Computed values

## dissociative electron ionisation of an isolated WF3Cl molecule giving neutral WF3, Cl⁺ and 2 outgoing electrons
CCSD(T)//ωB97X-D3(BJ) results
remark: not checked against measurements; a ground state's spin is unsure
thermochemical threshold energy at 0 K: 16.72 eV

## the gas-phase dissociative ionization e⁻ + ReS3 → ReS2 + S⁺ + 2 e⁻
ωB97M-V//ωB97X-D3(BJ) results
remark: not checked against measurements
thermochemical threshold energy at 0 K: 15.15 eV